Computed values

Within r2SCAN, Nb at the Σ11 (332)[1-10] symmetric tilt grain boundary in bcc Mo (substituting for Mo 3.8 Å from the boundary plane, one solute atom per 0.93 nm²) (remark: this method missed its lab check) is found to have a ΔE_seg (bulk Mo substitutional reference, negative = exothermic segregation) of 0.04 eV.